First-principles data

Formula  Case  Theory  Remark  Shortest Zn–O bond length [Å]  d_max(Zn–O) [Å]  Length of the Zn-F bond to the adsorbed species [Å]
bare amorphous InGaZnO4  surface Zn atom (bonded to 3 O, and to F of the adsorbate; 1.5 Å below the adsorbate-free surface's top heavy atom) beside intact adsorbed MoF6, coverage 0.86 per nm²  r2SCAN+rVV10  one small patch, and a learned potential made the glass; partly dissociated, with a bond stretched by over 18%; a bond of the surface opens  1.90  2.07  2.18